Calculations on Cd3ZnS3Te in Pm (-1% biaxial strain in the (010) plane) with MACE-MPA-0+D3(BJ) (machine-learned potential) yield a lowest ω_opt(Γ) (< 0 if imaginary) of 35.77 cm⁻¹. With HSE, we obtain for NbSb in P213 a volume of 20 Å3/atom. Calculations on MgZnSSe in P63mc (at 2 GPa) with GLLB-SC yield a calculated minimum direct band gap of 3.549 eV. With r²SCAN, we obtain for Cd2HgSe3 in Cc a ΔH_f of -0.6 eV atom⁻¹. Calculations on AsBiPSbTi4 in P2/m with HSE yield a bulk modulus K of 112 GPa. With PBEsol+D3(BJ), we obtain for BaBr2O4 in Ccce (remark: doubtful: it relaxed to a cell whose proportions differ from the given one's by over 8%) a volume of 17 Å3/atom. With LDA, we obtain for Ti3Cr2 in R-3m a ΔH_f of 0.0 eV atom⁻¹. With r²SCAN, we obtain for Pb3Se4Sn in Cmmm a calculated minimum direct band gap of 0.156 eV. Calculations on SnZnZr2 in I4/mmm with r²SCAN-L yield a ΔH_f of -0.4 eV atom⁻¹. Calculations on RuTi4 in R-3m with HISS yield a bulk modulus K of 168 GPa. Calculations on MoBiAs in C2/m with GGA-PBEsol yield a bulk modulus K of 61 GPa. With PBEsol+DMFT, we obtain for PdPt3 in Cmmm a largest long-lived d-shell local moment in the paramagnetic state of 0.103 μB, a maximum equal-time d-shell moment of 0.757 μB and a quasi-particle mass in units of the bare band mass of 1.046.